First-principles data

| Crystal | System | Method | Remark | d_min(O_ads-Hf_surf) [Å] | Shortest H···O hydrogen-bond distance in O-H···O, adsorbate as donor [Å] | Maximum adsorption-induced O–H bond length change [Å] | Maximum adsorption-induced C–O bond length change [Å] | Maximum adsorption-induced C–H bond length change [Å] |
|---|---|---|---|---|---|---|---|---|
| HCOOH on fluorinated m-HfO2(001) (7.6 bridging F/nm²) | undissociated, 0.95 molecules/nm² | r²SCAN+rVV10 | one of several forms of this termination; the surface is metastable, as it has a lower form | 2.20 | 1.39 | 0.106 | -0.068 | -0.004 |